Computed values

Within ωB97X-D3(BJ), gaseous SiCl3(hfac)⁻ (doublet, anion of: trichloro(hexafluoroacetylacetonato)silane) is found to have a smallest Cl–Si–O valence angle of 86 degrees, a largest ∠Cl–Si–O of 177 degrees and an angle subtended at Si by two O atoms of 93 degrees.